Ag1 Co1 [R-3m] was studied in DFT-r2SCAN (remark: doubtful: it includes the strain energy of another functional's geometry), where its formation enthalpy equals 0.41 eV/atom. Within DFT-r2SCAN, C1 O8 Si3 [Cmmm] (remark: doubtful: it includes the strain energy of another functional's geometry) is found to have a formation enthalpy of -1.93 eV/atom.